formula; symmetry; system; theory; result
Sc₄Se₃Te₃; C2, monoclinic; [010], [001] shear strain component = +3.6%; DFT-PBEsol; "mean distance to the closest neighbouring atom 2.708 Å; minimum first-shell distance around Te 2.816 Å; maximum first-shell Te–neighbour separation r_max 2.951 Å"
C₂SiTa; Pm, monoclinic; uniaxial [001] strain of -2.25%, laterally clamped; DFT-r2SCAN; "mean distance to the closest neighbouring atom 1.925 Å; minimum first-shell distance around Ta 2.010 Å; maximum first-shell Ta–neighbour separation r_max 2.151 Å"